We ran r²SCAN+rVV10 on bis(tert-butylimido)bis(dimethylamido)molybdenum adsorbed on a full inhibitor layer of (dimethylamino)trimethylsilane (bound by SiMe3(NMe2) → SiC5H14N* + ½ H2; 2.0 per nm²) on clean Mo(110) (1.54 nm² cell) (remark: the inhibitors move aside, over an unknown barrier) and found that its shortest distance from the molecule's N to an inhibitor's H is 2.37 Å, its vertical distance of the precursor's Mo above the undisturbed layer's highest heavy atom is 1.5 Å and its net charge of the adsorbed molecule by Bader charge analysis is -0.05 e.
We ran r²SCAN+rVV10 on a C atom (bonded to H, 2 C and Ru; one of 6 alike) of intact adsorbed RuCp2 on clean Ir(111) (coverage 0.98 per nm²) (remark: partly dissociated, with a bond stretched by over 18%; at best metastable, as a reacted form is lower) and found that its d(C–H) is 1.08 Å, its shortest C–C bond length is 1.42 Å, its length of the longest carbon–carbon bond is 1.43 Å, its d(C–Ru) is 2.16 Å and its height above the topmost non-hydrogen atom of the adsorbate-free surface is 3.9 Å.
We ran r²SCAN on r²SCAN+rVV10 geometries on a surface O atom (bonded to 2 Hf, and to Hf of the adsorbate; level with the adsorbate-free surface's top heavy atom) beside the adsorbed product of the step HfCp(NMe2)3 → Hf(C5H5)(NMe2)2* + NMe2* on bare monoclinic HfO2(-111) (coverage 0.76 per nm²) (remark: the product may have lower forms) and found that its Bader atomic charge q(O) in the electronic ground state is -1.26 e and its Bader charge on O in the core-hole state, including the charge of the hole is -0.77 e.
When the reaction PH2C(CH3)3(g) → PHC(CH3)3* + H* (dissociative adsorption; PHC(CH3)3 goes to the In atom and H to the P atom) at two bonded surface atoms (bare In and bare P) on clean (110) InP (1.47 nm² cell) is calculated with transition-state theory on HSE06-D3(BJ)//r²SCAN+rVV10 (remark: r2SCAN+rVV10 missed its lab check on barriers), the log10 of the rate constant (s⁻¹) for reaction from the adsorbed state at 400 °C is 3.2, the log10 of the rate constant (s⁻¹) for reaction from the adsorbed state at 550 °C is 5.0 and the log10 of the rate constant (s⁻¹) for reaction from the adsorbed state at 700 °C is 6.2.
When monoclinic (P21/c) ZrO2 with Ce on 3.12% of the cation sites (stress-free, one quasi-random Zr31CeO64 cell) is calculated with HSE06 on r²SCAN+rVV10 geometries (remark: not checked against measurements), the top of the occupied states relative to that of the polar Pca2_1 phase, anion-aligned is -0.01 eV and the E_CBM − E_CBM(polar Pca21 phase), aligned at the anions is 0.07 eV.
We ran B2GP-PLYP-D3(BJ)//ωB97X-D3(BJ) on the SbOCl + Cl⁻ channel of DEA to gaseous SbOCl2 (remark: not checked against measurements) and found that its 0 K thermochemical threshold energy is -2.02 eV.
We ran PBEsol on a free-standing 0.48 nm diameter [100] nanowire of cubic Co in Fm-3m (6 atoms per repeat) and found that its fractional coordination loss 1 − ⟨Z⟩/Z_bulk of the ideal cut (neighbors within 2.94 Å) is 50 % and its proportion of under-coordinated atoms in the unrelaxed, as-cut geometry is 100 %.
When an O atom (bonded to 2 In, 1 Ga and 1 Zn; 3.61 Å from the defect) at interstitial H (charge -1; as a hydroxyl; nearest metals Ga at 2.4 Å, In at 2.5 Å, Ga at 2.8 Å, Ga at 2.9 Å and In at 3.0 Å) in amorphous In-Ga-Zn oxide (In:Ga:Zn = 1:2:1) is calculated with r2SCAN (remark: such values missed their lab check; a learned potential made the glass; it may ionize in a larger cell; metals trap two of the electrons, and in HSE06 such forms are almost never as stable as charge +1; includes a lasting rearrangement of the glass), the electric quadrupole coupling constant C_Q of the O-17 nucleus is -3.25 MHz and the electric field gradient asymmetry parameter is 0.69.
When the 180° domain wall parallel to (21-30) in AlP (wurtzite, P6_3mc) (an IDB* with a kink every 2½ cells, whose step moves those kinks) is calculated with HSE06 on r²SCAN+rVV10 geometries (remark: not checked against measurements; small changes of the gap are unreliable), the calculated electronic band gap (of a single domain, on the supercell's k-mesh) is 2.66 eV, the calculated electronic band gap (with the walls, on the supercell's k-mesh) is 2.65 eV, the upward shift of the valence band top from its single-domain position is 0.01 eV and the Ec − Ec(single domain) is 0.00 eV.
We ran r²SCAN+rVV10 on rutile-type TiO2 with 1 Hf substituted for Ti per 8 formula units ((110) film clamped to the lattice of SnO2, space group Cm, the ideal rutile cell's axes a ≤ b) (remark: this method missed its lab check; functionals give different space groups; for one orientation of the dopants; the cell is polar, so this may be a frozen ferroelectric's response; r2SCAN+rVV10 missed a lab check of how strain shifts anatase's soft mode; undoped rutile TiO2 comes out much too soft) and found that its soft TO mode frequency for E ∥ a is 41 cm^-1, its b-axis soft-mode frequency is 41 cm^-1, its frequency of the soft mode polarized along c is 96 cm^-1, its fractional soft-mode contribution to ε_ion along a is 0.26, its soft-mode fraction of the ionic dielectric constant along b is 0.26 and its relative weight of the soft mode in the phonon part of the permittivity (E ∥ c) is 0.27.
We ran binary-encounter-Bethe (BEB) theory on Hartree-Fock orbitals with an ωB97M-V threshold on gaseous InMe3(NHMe2) (name: (dimethylamine)trimethylindium) (remark: not checked against measurements) and found that its total ionisation cross section σ_ion for 70 eV electrons is 21.6 Å², its total ionisation cross section σ_ion for 100 eV electrons is 21.1 Å², its total ionisation cross section σ_ion for 200 eV electrons is 16.8 Å², its total ionisation cross section σ_ion for 500 eV electrons is 9.99 Å² and its total ionisation cross section σ_ion for 1000 eV electrons is 6.10 Å².
We ran r2SCAN on Ta on Zn's site in zinc-blende ZnSe in F-43m and found that its Bader charge on Ta for defect charge state q = +3 is 1.92 e, its Bader charge on Ta for defect charge state q = +2 is 1.74 e and its Bader charge on Ta for defect charge state q = +1 is 1.51 e.